When Zn2AlCr3Se8 [No. 166] is calculated with r²SCAN, the quadrupole coupling size (Al) is 0.704 MHz, the highest NQR line (Al) is 0.211 MHz, the field gradient Vzz (Cr) is -0.72 ×10²¹ V/m², the field gradient's asymmetry (Cr) is 0.86, the quadrupole coupling size (Cr) is 2.61 MHz and the highest NQR line (Cr) is 1.46 MHz.
We ran r2SCAN+rVV10 on Ca3BiSb [No. 59] and found that its energy above hull is 23 meV/atom, its cohesive energy is 3.51 eV/atom, its density is 4.49 g/cm³ and its formation energy with spin-orbit coupling is -1.103 eV/atom.